{"compound": "Fe2VP3O12", "space_group": "C2/c", "method": "r2SCAN+U", "3d-projected electron count per Fe site in the occupied bands": 5.6, "band center ε_3d − E_VBM of occupied Fe states [eV]": -5.92, "3d-projected electron count per V site in the occupied bands": 3.0, "band center ε_3d − E_VBM of occupied V states [eV]": -1.85, "3p-projected electron count per P site in the occupied bands": 1.0, "band center ε_3p − E_VBM of occupied P states [eV]": -5.61}
{"compound": "D019 AlNi3", "method": "DFT-r2SCAN", "worst-axis resistivity scaling figure of merit ρ0 × λ [×10⁻¹⁶ Ω m²]": 26.6}
{"compound": "KHg2SeBr8", "space_group": "P-1", "method": "DFT-HSE06", "largest sphere-integrated Se moment magnitude [μB]": 0.43}
{"compound": "NbTmSr2O6", "space_group": "Imm2", "method": "DFT-r2SCAN", "average Bader charge of Sr [e]": 1.65, "average Bader charge of Tm [e]": 2.16, "average Bader charge of Nb [e]": 2.88, "average Bader charge of O [e]": -1.39}
{"compound": "BaLi4N2", "space_group": "I4_1/amd", "method": "DFT-r2SCAN", "main component Vzz of the EFG tensor at Ba [×10²¹ V/m²]": -20.6, "Ba quadrupolar asymmetry parameter ηQ": 0.00, "magnitude of CQ(Ba) [MHz]": 118, "highest Ba NQR frequency [MHz]": 58.8, "main component Vzz of the EFG tensor at N [×10²¹ V/m²]": -1.08, "N quadrupolar asymmetry parameter ηQ": 0.98}
{"compound": "In3PbRb3O8", "space_group": "R-3m", "method": "DFT-r2SCAN", "calculated energy gap [eV]": 2.2}
{"compound": "Al3Au4Hf", "space_group": "R-3m", "method": "DFT-r2SCAN", "avg. Bader vol. (Hf) [Å^3]": 13.7, "avg. Bader vol. (Au) [Å^3]": 25.1, "avg. Bader vol. (Al) [Å^3]": 7.4}
{"compound": "CrN", "space_group": "Immm", "method": "DFT-r2SCAN", "density of states effective mass for electrons [m₀]": 0.54, "NC (300 K) [cm⁻³]": 1e+19, "energy separation to the next conduction band of the same spin [eV]": 0.00, "effective mass of holes [m₀]": 1.0, "hole DOS mass mdh [m₀]": 2.9, "VB effective density of states at 300 K [cm⁻³]": 1.2e+20}